Simulation summary

Task: estimate the r²SCAN result for Ca$_4$ThGe$_3$ [P$\bar{3}$1m, trigonal].
Answer: density 4.47 g cm⁻³, signed distance to the hull of all other phases (positive above) 68 meV atom⁻¹, cohesive energy E$_c$ 3.94 eV per atom and DOS at E$_F$ 0.18 per eV per atom